Calculated properties

When Sr2TiSnO6 (No. 123) is calculated with DFT-PBE, the formation energy is -2.62 eV per atom.
When Zr3NbMo2N6 (No. 8) is calculated with DFT (LDA) (remark: doubtful: it includes the strain energy of another functional's geometry), the formation energy is -1.40 eV per atom.